First-principles data

Compound & Functional & Result \\
\hline
F-43m ScAuSn(110) on I4/mmm Sr2TiO4(001) & r²SCAN+rVV10 with HSE06 band edges & VBO (ScAuSn relative to Sr2TiO4) 3.80 eV; CBO (ScAuSn relative to Sr2TiO4) 0.42 eV \\
P-3m1 ZrS2(0001) on I-42d MgGeP2(110) & r²SCAN+rVV10 with HSE06 band edges & VBO (ZrS2 relative to MgGeP2) -0.90 eV; CBO (ZrS2 relative to MgGeP2) -1.31 eV \\
ZnSiN2(010)/Si(110) & r²SCAN+rVV10 with HSE06 band edges & VBO (ZnSiN2 relative to Si) -2.33 eV; CBO (ZnSiN2 relative to Si) 1.43 eV \\
F-43m BN(110) on Pnma GeS(100) & r²SCAN+rVV10 with HSE06 band edges & VBO (BN relative to GeS) -2.77 eV; CBO (BN relative to GeS) 1.33 eV \\
ZnSe(110)/SiO2(100) (P41212) & r²SCAN+rVV10 with HSE06 band edges & VBO (ZnSe relative to SiO2) 2.32 eV; CBO (ZnSe relative to SiO2) -2.89 eV \\
F-43m InP(110) on Fm-3m PbSe(110) & r²SCAN+rVV10 with HSE06 band edges & VBO (InP relative to PbSe) -0.37 eV \\
hexagonal MoTe2(0001)/Te2O5(100) & r²SCAN+rVV10 with HSE06 band edges & VBO (MoTe2 relative to Te2O5) 1.82 eV; CBO (MoTe2 relative to Te2O5) -0.31 eV \\
K2Pt(110)/Y2MoO6(010) & r²SCAN+rVV10 with HSE06 band edges & VBO (K2Pt relative to Y2MoO6) 2.30 eV; CBO (K2Pt relative to Y2MoO6) 0.79 eV \\